First-principles data

the reaction AlH(CH2CHCH2)* → Al(CH2CHCH2)* + H* on Al-terminated NiAl(100) was studied in rev-vdW-DF2, where its d_TS(Al-H), breaking bond equals 2.94 angstrom, its ν‡ (magnitude of the imaginary frequency, fixed slab) equals 456 1/cm, its net Bader charge on the adsorbate in the activated complex equals -1.81 e and its zero-point energy correction to the forward activation energy equals -0.07 eV.
Within rev-vdW-DF2, the bond-breaking step that turns adsorbed AlHCl2 into adsorbed AlCl2 plus hydrogen adatom on Al/Ru-terminated RuAl(110) is found to have a d_TS(Al-H), breaking bond of 2.28 angstrom, a ν‡ (magnitude of the imaginary frequency, fixed slab) of 343 1/cm, a net Bader charge on the adsorbate in the activated complex of 0.25 e and a zero-point energy correction to the forward activation energy of -0.04 eV.
Within rev-vdW-DF2, the reaction AlH2(acac)* → AlH(acac)* + H* on Al-terminated Ni2Al3(10-11) (acac: acetylacetonate) is found to have a d_TS(Al-H), breaking bond of 3.39 angstrom, a ν‡ (magnitude of the imaginary frequency, fixed slab) of 303 1/cm, a net Bader charge on the adsorbate in the activated complex of -2.37 e and a zero-point energy correction to the forward activation energy of -0.05 eV.
the reaction AlH2(N(CH3)2)* → AlH(N(CH3)2)* + H* on Al/Cu-terminated η2-CuAl(001) (axes b < c < a) was studied in rev-vdW-DF2, where its d_TS(Al-H), breaking bond equals 2.65 angstrom, its ν‡ (magnitude of the imaginary frequency, fixed slab) equals 375 1/cm and its zero-point energy correction to the forward activation energy equals -0.06 eV.
the reaction AlH3(N(CH3)3)* → AlH2(N(CH3)3)* + H* on Ir(111) precovered with 3.1 acac per nm² (1.61 nm² cell, acac: acetylacetonate) was studied in rev-vdW-DF2 (remark: the layer has a lower arrangement that the search missed; the layer rearranges into a higher form than its reference, and a lower one may exist; the search may have missed a lower arrangement of the layer), where its d_TS(Al-H), breaking bond equals 2.63 angstrom, its ν‡ (magnitude of the imaginary frequency, fixed slab) equals 372 1/cm, its net Bader charge on the adsorbate in the activated complex equals 1.75 e and its zero-point energy correction to the forward activation energy equals -0.07 eV.